{"formula": "In₂AlP₂Sb", "sg": "I4̄m2, tetragonal", "xc": "DFT-PBE", "remark": "without LO-TO splitting", "top optical phonon [cm⁻¹]": 363}
{"formula": "Hg₄SSe₂Te", "sg": "P3m1, trigonal", "xc": "DFT-PBEsol", "remark": "without LO-TO splitting", "top optical phonon [cm⁻¹]": 241}
{"formula": "YGaS2H2", "sg": "Pmm2", "xc": "PET-MAD-S 1.6 (machine-learned potential)", "remark": "without LO-TO splitting", "top optical phonon [cm⁻¹]": 1279}
{"formula": "Pt₃PdGeSi₃", "sg": "Pm, monoclinic", "xc": "SevenNet-l3i5 (machine-learned potential)", "remark": "without LO-TO splitting", "top optical phonon [cm⁻¹]": 362}
{"formula": "InGaS2", "sg": "R3m", "xc": "PBEsol+D3(BJ)", "remark": "without LO-TO splitting", "top optical phonon [cm⁻¹]": 339}
{"formula": "B2 RuAl", "sg": "Pm-3m", "case": "-1.2% biaxial strain in the (001) plane", "xc": "revTPSS", "remark": "without LO-TO splitting", "top optical phonon [cm⁻¹]": 339}
{"formula": "TaNbC₂", "sg": "P6̄m2, hexagonal", "case": "under biaxial strain of -0.8% in the (0001) plane", "xc": "PET-OMat-S (machine-learned potential)", "remark": "without LO-TO splitting", "top optical phonon [cm⁻¹]": 666}
{"formula": "zirconium nitride", "sg": "P6₃/mmc, hexagonal", "case": "keeping the NbN lattice", "xc": "DFT-PBE", "remark": "without LO-TO splitting", "top optical phonon [cm⁻¹]": 673}
{"formula": "TaW₂", "sg": "Fmmm, orthorhombic", "case": "under biaxial strain of -1.2% in the (001) plane", "xc": "MACE-MPA-0 (machine-learned potential)", "remark": "without LO-TO splitting", "top optical phonon [cm⁻¹]": 186}
{"formula": "BiSbSe₃", "case": "nanosheet, strained +4.8% along both in-plane axes", "xc": "DFT (LDA)", "remark": "without LO-TO splitting", "top optical phonon [cm⁻¹]": 180}
{"formula": "Nb₃AlCN₃", "sg": "Pmm2, orthorhombic", "xc": "PET-OMat-S (machine-learned potential)", "remark": "without LO-TO splitting", "top optical phonon [cm⁻¹]": 632}
{"formula": "Hg3SeTe2", "sg": "Imm2", "xc": "DFT-PBEsol", "remark": "without LO-TO splitting", "top optical phonon [cm⁻¹]": 164}